DFT results

- Al2O3 (amorphous) between the (110) faces of two molybdenum electrodes, Al atom (bonded to 6 O at 1.85 to 2.09 Å; 3.0 Å into the amorphous Al2O3 from the electrode's outer plane) in a stack: LAK ΔSCF on r2SCAN geometries (remark: atoms' shifts narrowly missed their lab check; one small model of the interface; the stack has a lower, rebuilt form; the oxide's binding energies are probably too high) Al 2p BE (vs. EF, calibrated to one measured line) 75.04 eV
- interface model of orthorhombic Hf0.5Zr0.5O2(100) on a-SiO2, added Al atom (bonded to 4 O at 1.83 to 1.96 Å and 1 Si at 2.53 Å; 1.5 Å into the orthorhombic Hf0.5Zr0.5O2 from the interface) at an O vacancy with 2 Al in place of Hf and Zr beside it (charge -2; 1.0 Å into the orthorhombic Hf0.5Zr0.5O2 from the interface) in a stack: HSE06 ΔSCF (remark: atoms' shifts narrowly missed their lab check; one small model of the interface; the alloy is an ordered stand-in) core-level Al 2p binding energy (from the valence band maximum of orthorhombic Hf0.5Zr0.5O2, calibrated to one measured line) 70.65 eV